Calculated properties

When the bond scission of adsorbed CH₃C(C)CHC(CH)CH₃ that gives CH₃C(CH)CHC(C)CH₂* and H* on ruthenium (101̄5) is calculated with optB88-vdW//rev-vdW-DF2 (remark: the same calculation in rev-vdW-DF2 missed its lab check), the Ea from the adsorbed reactant is 0.12 eV.

We ran optB88-vdW//rev-vdW-DF2 on the reaction Mo(PhEt)2* → Mo(cyclo[C(CHCH3)CHCHCHCHCH])(PhEt)* + H* on Mo(110) precovered with 4.6 CN per nm² (1.75 nm² cell, PhEt: ethylbenzene) (remark: the same calculation in rev-vdW-DF2 missed its lab check on clean surfaces' barriers) and found that its Ea from the adsorbed reactant is 0.65 eV and its activation barrier for the back reaction starting from separately adsorbed products is 1.01 eV.